hydrogen-terminated 4H-SiC(11-20) surface, neutral As atom on Si's site, 1.07 nm² supercell | HSE06-D3(BJ)//r²SCAN+rVV10 (remark: its electronic state is in doubt; its k-points omit Γ, so the gap may be too wide) | calculated gap of the thin slab with its surface states (with As in the fourth atomic layer): 0.25 eV | highest occupied level of the slab (with As in the fourth atomic layer, relative to vacuum): -2.11 eV | lowest unoccupied level of the slab (with As in the fourth atomic layer, relative to vacuum): -1.86 eV | calculated gap of the thin slab with its surface states (with As in the fifth atomic layer): 0.24 eV | highest occupied level of the slab (with As in the fifth atomic layer, relative to vacuum): -2.15 eV | lowest unoccupied level of the slab (with As in the fifth atomic layer, relative to vacuum): -1.90 eV
α-Al2O3 (space group R-3c), Os on Al's site, charge +1, spin 1, about C1 symmetry, nucleus: O with 3 Al at 1.90 to 2.07 Å and 1 Os at 1.98 Å, 1.98 Å from the atom with the most spin | hybrid DFT (HSE06) (remark: not fully relaxed; the sign means little, as η is near 1) | oxygen-17 quadrupole coupling constant (QCC): 3.04 MHz | η: 0.91
clean InAs (111)B substrate with the (2×2) surface structure, reaction SiH4(g) → SiH3* + H* (dissociative adsorption) at two atoms of one trimer (bare As and bare As), 1.92 nm² surface cell | ωB97M-V//r²SCAN+rVV10 (remark: r2SCAN+rVV10 missed its lab check on barriers; other bonds change too) | reverse barrier: 1.08 eV
interstitial O near the interface of amorphous Al2O3 on amorphous InGaZn4O7, 0.1 Å into the amorphous Al2O3 from interface 1, bonded to 2 O at charge +2, bonded to 2 Al + 3 Zn at charge -2 | DFT (r2SCAN) (remark: one site in one model; includes a wider rearrangement of the stack; the defect moves or rebonds away from this site; not converged with the cell's size; the same calculation in HSE06 missed its lab check) | defect effective U parameter centered on charge state -1: 0.64 eV
ordered Hf0.5Zr0.5O2 (space group Pc, No. 7), defect pair of W replacing Hf and a native O interstitial, polar orthorhombic phase, Hf and Zr in alternate (001) planes, charge -2, spin 1, about C1 symmetry, nucleus: Zr with 8 O at 2.06 to 2.87 Å, 3.51 Å from the atom with the most spin | DD-PBE0 on HSE06 geometries (remark: hardly checked against measurements for such a metal; the isotropic part is numerically unsure by about 3 MHz; the isotropic part lacks core polarization) | ⁹¹Zr isotropic hyperfine coupling constant: -5.43 MHz
reaction Ir(Me-amd)(CO)2* → Ir(CO)2* + Me-amd* on Ir(111) precovered with 7.4 O per nm², 1.61 nm² cell, Me-amd: N,N'-dimethylacetamidinate | harmonic transition-state theory on RPBE//rev-vdW-DF2 (remark: DFT didn't follow the whole path; may be too fast, as any rise to the separated fragments isn't counted) | log10(sr) at 300 °C, with sr the reactive sticking coefficient without blocking by the layer: -20.7
SiO2/Si(001) (model 3), Si atom (bonded to 1 H at 1.48 Å and 3 Si at 2.34 to 2.35 Å; bonded to the added H; 5.0 Å into the Si from the interface) at a Si vacancy with added 4 H (charge 0; 3.4 Å into the Si from the interface) in a stack | PBEsol ΔSCF on HSE06 geometries (remark: atoms' shifts narrowly missed their lab check; one small model of the interface; the frozen core made Si's shifts 12% too large in test molecules) | Si 2p core-level shift relative to the mean binding energy inside defect-free Si: -0.07 eV | initial-state term of the Si 2p XPS chemical shift, measured from the mean peak position within the Si layer of the defect-free model: -0.24 eV | final-state component of the Si 2p CLS (vs. defect-free Si interior average): 0.17 eV
Si at the coincidence interface of Ir(111) with N-terminated wurtzite AlN(000-1), one solute atom per 0.77 nm², matched at 4:3 surface cells, rotated by 30°, AlN strained by 1% and 1% | DFT (r2SCAN) (remark: this method missed its lab check; an idealized interface, with no sites tried inside the AlN; the fracture surfaces are metastable) | Rice-Wang embrittlement energy per solute atom, signed negative for embrittlers and positive for cohesion enhancers, solute ending up on the Ir fracture surface: -0.46 eV | change in ideal work of separation per area, solute remaining on the Ir surface: -0.10 J m-2
aqueous-phase [Hg(CH2N5)(OH)(H2O)], T-shaped, singlet, ligand bound by 1 ring N; ligand, in any protonation state: 5-aminotetrazolate | B3LYP-D4/C-PCM with no outer waters | O–H bond length for the most positively charged H: 0.970 Å | zero-point vibrational energy: 231.8 kJ mol⁻¹ | CN_Hg: 3
CoCp(CO)2 adsorbed on fluorinated anatase TiO2(101), with 5.2 terminal F and 5.2 bridging F per nm², molecular adsorption, coverage 0.86 nm⁻² | r²SCAN+rVV10 (remark: not checked against measurements; the gap nearly closes, so it's sensitive to the cell and method) | adsorption energy (negative if bound): -0.94 eV
ZnO, Pb replacing Zn, ground-state configuration in each charge state | DFT (r2SCAN) (remark: not checked against measurements) | lowest principal elastic dipole moment at charge 0 (positive sign: defect expands the lattice): 12.6 eV | median of the three elastic dipole tensor eigenvalues for the defect with charge 0 (positive when the crystal tends to expand): 12.6 eV | elastic dipole tensor, max. principal value (q = 0, > 0 for expansion): 13.6 eV
AlN, Cr replacing Al, net charge -1, S = 2 spin state, roughly trigonal (C_3v) | hybrid DFT (HSE06) | integrated spin density summed over all Al sites: 0.17 electrons | integrated spin density summed over all Cr sites: 3.58 electrons | integrated spin density summed over all N sites: 0.25 electrons
beta-Ga2O3(010) bearing 2.9 terminal F/nm² and 8.7 bridging F/nm² after fluorination, etch step *GaF2 + *O + HF(g) + H2O(g) → *GaF2-F + *O-H + H2O(g) (HF splitting its H-F bond over GaF2 and O, with H2O as the proton's relay), at a site with one Ga that starts bonded to F at 1.75, F at 1.99, O at 1.87, O at 1.87 and O at 2.05 Å, 1.37 nm² cell | RPBE//r²SCAN+rVV10 (remark: not checked against measurements; a barrierless path may exist; a higher saddle may lie on the way; the surface is metastable, as it has a lower form) | barrier height ΔE‡ above the adsorbed pre-reaction complex: 1.12 eV | transition state energy ETS referenced to the free reactants: -0.16 eV | maximum energy increase from any state to any later state along the reaction path, counting desorption: 1.37 eV
α-cristobalite SiO2(101) with 4.9 single silanols per nm², C atom (in C8H24N4O3Ta; bonded to 3 H and N; one of 7 alike) of the adsorbed product of the step O-Ta(NMe2)4* + O3 → O-Ta(NMe2)3(NMeCH2-OOOH)* (earlier: Ta(NMe2)5 binds at O-H and loses NMe2 as HNMe2), coverage 0.61 per nm² | PBEsol ΔSCF on r²SCAN+rVV10 geometries (remark: not checked against measurements; the product may have lower forms) | C 1s core-level shift referenced to C with 3 H neighbours and one N neighbour in Ta(NMe2)5 vapour: 0.37 eV
InP, Si replacing In, charge +1, Td symmetry, atom: the defect's Si, with 4 P as neighbours | DFT (r2SCAN) (remark: further local modes may be missing) | on-site force constant along the stiffest axis (all other atoms fixed): 11.9 eV/Å² | on-site force constant along the intermediate principal axis (all other atoms fixed): 11.9 eV/Å² | smallest eigenvalue of the on-site force-constant matrix with all other atoms held fixed: 11.9 eV/Å²
zinc-blende Si0.5Ge0.5, defect pair of B replacing Ge and a Ge vacancy defect, chemically ordered alloy, total spin moment of 1 μ_B in the 0 charge state and 0 μ_B in the -1 charge state | HSE06 + one-dimensional multiphonon theory (remark: the same atoms are lower as another defect; the spin is unsure; a lower electronic state was found; from an extrapolated curve; near or past the s-wave limit, so it only shows fast capture; such values missed their lab check badly, and real capture can be far faster) | σp (direct multiphonon, 300 K, q = -1): 3.6e-13 cm² | σp (direct multiphonon, 150 K, q = -1): 9.4e-13 cm² | σp (direct multiphonon, 450 K, q = -1): 2.1e-13 cm² | direct multiphonon rate coefficient for hole capture at T = 300 K into the defect with initial charge q = -1: 6.2e-06 cm³/s | Ea of the hole-capture cross-section σp(T) around 300 K (initial charge state q = -1): -0.04 eV